First-principles data

F-terminated monoclinic HfO2(001) (7.6 bridging F/nm²), F atom (bonded to 2 Hf of the surface) of reacted NF3 (split into NO (with O from the slab, with no bond to the surface) and 3 × F (on Hf)), surface coverage 0.95 nm⁻² by HSE06 ΔSCF on r2SCAN+rVV10 geometries (remark: not checked against measurements; one of several forms of this termination; the surface is metastable, as it has a lower form; other products may be lower) → F 1s core-level shift (CLS) from the line of F bound to N in gas-phase NF3 -2.83 eV